r²SCAN+rVV10 predicts that PdCl2 (Immm) has a net spin moment of 0.0 μ_B/atom.